CuBe2WN3 (space group R3m) by r2SCAN → D_calc 8.12 g/cc, E_coh per atom 5.54 eV/atom
Ti3Mn2 (space group I4/mmm) by r²SCAN+rVV10 → D_calc 5.96 g/cc, energy above the lowest-energy combination of other phases 21 meV per atom, E_coh per atom 4.43 eV/atom, Fermi-level density of states 0.78 per eV per atom